| Compound | Case | Functional | Remark | Result |
|---|---|---|---|---|
| H-covered Si(001)-2×1 | reaction GeCl2(g) + H* → GeHCl2* (insertion in a surface bond) at a surface Si atom, 2.36 nm² cell | HSE06-D3(BJ)//r2SCAN+rVV10 | not checked against measurements | energy change on reactant adsorption (adsorbed minus separated) -0.74 eV; energy of reaction from isolated reactants to product -1.17 eV |
| (2×1)-reconstructed Si0.5Ge0.5(100) surface with each dimer atom terminated by one hydrogen atom | etch step (*Ge)2(*GeH)SiH + HF(g) → (*Ge)(*GeH)SiHF + *GeH (HF breaking the Si-Ge back bond), Si site with initial bond lengths Si-H 1.49 Å and Si-Ge 2.38, 2.39, 2.45 Å, breaking the 2.39 Å bond, 1.22 nm² cell | r2SCAN+rVV10 | not checked against measurements; one random arrangement of the alloy | energy change on adsorption of the intact reactant (negative if bound) -0.24 eV; E(product) − E(separated reactants) -0.48 eV |
| otherwise H-covered Ge(001) with a (2×1) reconstruction | reaction Si4H10(g) → Si2H5* + Si2H5* (dissociative adsorption) at the two atoms of one dimer (bare Ge and bare Ge), surface supercell of 2.56 nm² | RPBE//r2SCAN+rVV10 | not checked against measurements | energy of adsorption before reaction, with negative values for bound states 0.29 eV; energy of the product relative to the separated reactants -0.91 eV |
| clean Si(001)-2×1 | reaction SiH3CH3(g) → SiH2CH3* + H* (dissociative adsorption; SiH2CH3 goes to the C atom and H to the Si atom) at the two atoms of one dimer (bare Si and bare C), 2.36 nm² cell | rev-vdW-DF2//r2SCAN+rVV10 | not checked against measurements | energy of adsorption before reaction, with negative values for bound states -0.36 eV; energy of the product relative to the separated reactants -2.14 eV |
| unpassivated clean GaN(10-10) surface | reaction NH3(g) → NH2* + H* (dissociative adsorption; NH2 goes to the Ga atom and H to the N atom) at two top atoms that surface each other across a trough (bare Ga and bare N), surface supercell of 1.32 nm² | RPBE//r2SCAN+rVV10 | not checked against measurements | energy of adsorption before reaction, with negative values for bound states -1.04 eV; energy of the product relative to the separated reactants -1.09 eV |
| H-covered InN(0001) | reaction GaCH3(g) + H* → GaH(CH3)* (insertion in a surface bond) at a surface In atom, H on three top atoms in four, 1.30 nm² cell | r2SCAN+rVV10 | not checked against measurements | energy of adsorption before reaction, with negative values for bound states -2.60 eV; energy of the product relative to the separated reactants -2.08 eV |
| amorphous SiO2 (4.1 OH/nm²) | etch step (*O)3Si(OH) + FNO(g) → (*O)3SiF + OH(NO)(g) (FNO replacing OH), initial Si site coordination: 4 O at 1.59/1.61/1.64/1.65 Å, A_cell = 1.45 nm² | RPBE//r2SCAN+rVV10 | not checked against measurements; one patch of a glass that a learned potential made; one site of one small amorphous model; the surface is metastable, as it has a lower form | energy of adsorption before the reaction step (negative if bound) -0.14 eV; reaction energy from the separated reactants to the separated products -0.51 eV; energy of reaction from the isolated reactants to the adsorbed products, without desorption -0.33 eV; E_des of the gaseous product -0.18 eV |
| fluorinated β-Ga2O3(010) with 11.6 F/nm² | ligand transfer F* + AlCl2(CH3) → Cl* + AlFCl(CH3), which hands Cl to a top Ga atom (originally bonded to 3 F and 2 O), cell area 1.37 nm² | rev-vdW-DF2//r2SCAN+rVV10 | not checked against measurements; the surface is metastable, as it has a lower form | energy of adsorption before the reaction step (negative if bound) -2.24 eV; reaction energy from the separated reactants to the separated products -0.64 eV; energy of reaction from the isolated reactants to the adsorbed products, without desorption -2.16 eV; E_des of the gaseous product 1.51 eV |
| adsorbate-free AlN(10-10) | etch step CH2F2(g) → CH2 (on 1 N) + 2 F (each on 1 Al) (CH2F2 breaking its C-F bond), in-plane cell area of 0.93 nm² | RPBE//r2SCAN+rVV10 | not checked against measurements | energy change on adsorption of the intact reactant (negative if bound) -0.16 eV; E(product) − E(separated reactants) -4.73 eV |
| bare Cu(111) | reaction SiH4 → SiH3* + H* (dissociative adsorption), 0.88 nm² cell | RPBE//r2SCAN+rVV10 | not checked against measurements | energy of adsorption before reaction, with negative values for bound states 0.44 eV; energy of the product relative to the separated reactants -0.04 eV |
| (0001) LaF3 | ligand transfer F* + SiCl4 → Cl* + SiFCl3, which hands Cl to a top La atom (originally bonded to 9 F), cell area 1.33 nm² | RPBE//r2SCAN+rVV10 | not checked against measurements; other bonds change too | energy of adsorption before the reaction step (negative if bound) 0.73 eV; reaction energy from the separated reactants to the separated products -0.40 eV; energy of reaction from the isolated reactants to the adsorbed products, without desorption -0.13 eV; E_des of the gaseous product -0.27 eV |
| adsorbate-free NiAl(110) | etch step HBr(g) → Br (on 1 Al and 2 Ni) + H (on 1 Al and 1 Ni) (HBr breaking its H-Br bond), cell area 0.92 nm² | RPBE//r2SCAN+rVV10 | not checked against measurements | energy of adsorption before the reaction step (negative if bound) 0.01 eV; E(product) − E(separated reactants) -0.75 eV |
| H-covered InP(001)-2×2 | reaction GaCH3(g) + H* → GaH(CH3)* (insertion in a surface bond) at a surface P atom, one H on each dimer, 1.39 nm² cell | HSE06-D3(BJ)//r2SCAN+rVV10 | not checked against measurements | energy of adsorption before reaction, with negative values for bound states -0.87 eV; energy of the product relative to the separated reactants -1.74 eV |
| α-AlF3(01-12), five-coordinated site | ligand transfer F* + SnCl4 → Cl* + SnFCl3, which hands Cl to a top Al atom (originally bonded to 5 F), cell area 1.92 nm² | HSE06-D3(BJ)//r2SCAN+rVV10 | not checked against measurements | energy of adsorption before the reaction step (negative if bound) -1.29 eV |
| β-Si3N4(0001) surface with 6.0 NH2/nm² and 6.0 NH/nm² | reaction N-H* + SiH2Cl2 → N-SiHCl2* + H2 (first ligand exchange), simulation cell of area 1.50 nm² | r2SCAN+rVV10 | not checked against measurements | energy change on reactant adsorption (adsorbed minus separated) -0.58 eV |
| otherwise clean (110)-oriented GaAs surface | reaction PH3(g) + CH3* → PH2* + CH4(g) (exchange with a surface group; the molecule's H atom bonds to the surface group's C atom, and the rest of the molecule stays on the surface) at a surface Ga atom, neighbouring As atom carrying H, lateral cell area 1.35 nm² | HSE06-D3(BJ)//r2SCAN+rVV10 | not checked against measurements | energy of adsorption before reaction, with negative values for bound states -1.05 eV; reaction energy from separated reactants to separated products -0.79 eV; energy of reaction from isolated reactants to adsorbed products, before any product desorbs -1.06 eV; product desorption energy 0.27 eV |
| (10-14) MgCl2 | ligand transfer Cl* + Hhfac → hfac* + HCl, which hands hfac to a top Mg atom (originally bonded to 5 Cl), cell area 1.56 nm² | ωB97M-V//r2SCAN+rVV10 | not checked against measurements | energy of adsorption before the reaction step (negative if bound) -0.89 eV; reaction energy from the separated reactants to the separated products -0.02 eV; energy of reaction from the isolated reactants to the adsorbed products, without desorption -0.20 eV; E_des of the gaseous product 0.17 eV |
| adsorbate-free TiC(100) | etch step NF3(g) → F (on 1 Ti) + NF2 (on 1 Ti) (NF3 breaking its N-F bond), cell area 1.21 nm² | r2SCAN+rVV10 | not checked against measurements | energy of adsorption before the reaction step (negative if bound) -0.42 eV |
| hydroxylated rutile SnO2(110), with 4.7 terminal OH and 4.7 bridging OH per nm² | reaction O-H* + GaEt3 → O-GaEt2* + C2H6 (first ligand exchange), 1.29 nm² cell | HSE06-D3(BJ)//r2SCAN+rVV10 | not checked against measurements; sensitive to the slab's thickness | energy of adsorption before reaction, with negative values for bound states -1.08 eV |
| clean Si(001)-2×1, with one Sb atom just under the site | reaction GeH4(g) → GeH3* + H* (dissociative adsorption) at the two atoms of one dimer (bare Si and bare Si), 2.36 nm² cell | r2SCAN+rVV10 | not checked against measurements | energy of adsorption before reaction, with negative values for bound states -0.47 eV; energy of the product relative to the separated reactants -2.24 eV |
| m-HfO2(001), clean surface | etch step PF3(g) → F (on 2 Hf) + PF2 (on 1 Hf and 1 O) (PF3 breaking its P-F bond), cell area 1.06 nm² | HSE06-D3(BJ)//r2SCAN+rVV10 | not checked against measurements; the surface is metastable, as it has a lower form | energy of adsorption before the reaction step (negative if bound) -0.76 eV; E(product) − E(separated reactants) -3.22 eV |
| Ru(0001) clean surface | reaction SiCl4 → SiCl3* + Cl* (dissociative adsorption), surface supercell of 1.01 nm² | rev-vdW-DF2//r2SCAN+rVV10 | not checked against measurements | energy of adsorption before reaction, with negative values for bound states -0.55 eV; energy of reaction from isolated reactants to product, at the best site identified -3.01 eV |
| bare amorphous InGaZnO4 | reaction GaMe3 → GaMe2* + Me* (dissociative adsorption), 1.16 nm² cell | rev-vdW-DF2//r2SCAN+rVV10 | not checked against measurements; one patch of a glass that a learned potential made | energy change on reactant adsorption (adsorbed minus separated) -1.36 eV; energy of reaction from isolated reactants to product -2.00 eV; reaction energy (from the separated reactants to the product, at the best site found) -2.51 eV |